Computed values

Compound  Space group  Case  Theory  Remark  Result
diamond cubic Si  Fd3̄m, no. 227  In-Te pair (In_Si–Te_Si), charge 0, spin 1/2, about C3v symmetry, nucleus: Si with 4 Si at 2.35 to 2.36 Å, 5.75 Å from the atom with the most spin, mean of 3 alike  HSE06 hybrid DFT  the cell is far too small for this state; the isotropic part lacks core polarization  eigenvalue of A(²⁹Si) closest to zero -22.4 MHz; ²⁹Si A-tensor principal component of second-largest magnitude -22.5 MHz; silicon-29 hyperfine interaction along the principal axis of strongest coupling -23.1 MHz
Ga-Zn-O in the amorphous phase (Ga:Zn at. ratio 1:1)  -  O atom (neighbours Ga at 1.83 Å (which has 4 O), Ga at 1.86 Å (4 O), Zn at 2.03 Å (4 O)), pristine, quenched model 6, 1 eV broadening, energies calibrated against the measured ZnO peak  LAK with a full core hole on r²SCAN geometries  such values missed their lab check; a learned potential made the glass  oxygen K-edge absorption peak energy (5th of 5 peaks) 547.4 eV